Calculated properties

SrHg3 (space group P63/mmc) by DFT-r2SCAN → electrical resistivity at 300 K 40.0 μΩ cm
BaSrSi4O4N4 (space group P1) by DFT-r2SCAN (remark: signs depend on the cell's orientation) → electro-optic tensor element r42 -0.18 pm/V, electro-optic tensor element r22 0.16 pm/V, electro-optic tensor element r52 -0.14 pm/V, electro-optic tensor element r11 0.04 pm/V, electro-optic tensor element r41 -0.03 pm/V, electro-optic tensor element r63 0.00 pm/V
BaLaScO4 (space group I4mm) by DFT-r2SCAN → largest electronic linear electro-optic coefficient r^el 0.64 pm/V
Hf2TiPd4Sb4 (space group I-42m) by DFT-r2SCAN (remark: signs depend on the cell's orientation) → piezoelectric strain tensor component d14 0.2 pC/N, piezoelectric strain tensor component d36 0.8 pC/N
orthorhombic Ga2Se3 (space group Imm2), at 600 K by r2SCAN+rVV10 → a-axis phonon thermal conductivity κph 4.9 W m-1 K-1, b-axis lattice thermal conductivity 2.5 W m-1 K-1, c-axis lattice thermal conductivity 2.2 W m-1 K-1
La2MoSiO8 (space group P21/c), at 600 K by DFT-r2SCAN → a-axis phonon thermal conductivity κph 1.1 W m-1 K-1, b-axis lattice thermal conductivity 1.2 W m-1 K-1, c-axis lattice thermal conductivity 1.4 W m-1 K-1
CrVMo2O6 (space group R3) by r2SCAN+U → magnetic moment per atom 0.00 μB/atom
Pb4(CO3)Cl6·H2O (space group P21/m) by r2SCAN+rVV10 → formation energy -1.42 eV/atom
BaLa2S4 (space group I-42d), at 300 K by r2SCAN+rVV10 → a-axis phonon thermal conductivity κph 1.9 W m-1 K-1, b-axis lattice thermal conductivity 1.9 W m-1 K-1, c-axis lattice thermal conductivity 2.0 W m-1 K-1
Sr6MgRu2O12 (space group C2/m), at 300 K by DFT-r2SCAN → intragranular κ_lat along the a axis (grain size 100 nm) 2.3 W m-1 K-1, lattice thermal conductivity along the b axis within a single 100 nm grain 2.9 W m-1 K-1, lattice thermal conductivity along the c axis within a single 100 nm grain 2.3 W m-1 K-1
LaYO3 (lanthanum yttrium oxide) (space group Imma), valence-band holes by r2SCAN with spin–orbit coupling → thermoelectric power at room temperature and a carrier density of 1e+18 cm⁻³ 562 μV K⁻¹, thermoelectric power at room temperature and a carrier density of 1e+19 cm⁻³ 366 μV K⁻¹, thermoelectric power at room temperature and a carrier density of 1e+20 cm⁻³ 193 μV K⁻¹, thermoelectric power at room temperature and a carrier density of 1e+21 cm⁻³ 108 μV K⁻¹
gamma-lithium thiophosphate, valence-band holes by r2SCAN with spin–orbit coupling → thermoelectric power at 600 K and a carrier density of 1e+18 cm⁻³ 727 μV K⁻¹, thermoelectric power at 600 K and a carrier density of 1e+19 cm⁻³ 529 μV K⁻¹, thermoelectric power at 600 K and a carrier density of 1e+20 cm⁻³ 335 μV K⁻¹, thermoelectric power at 600 K and a carrier density of 1e+21 cm⁻³ 165 μV K⁻¹